DFT results

Calculations on MgZnSn2O6 in Imm2 with rigid-ion Morse (force field) (remark: doubtful: it relaxed to a cell whose proportions differ from the given one's by over 8%) yield a highest Γ-point phonon frequency of the simulation cell of 867.3 cm⁻¹ and a mixing enthalpy with respect to Amm2 ZnSnO3 and Amm2 MgSnO3 of 0.087 meV atom⁻¹.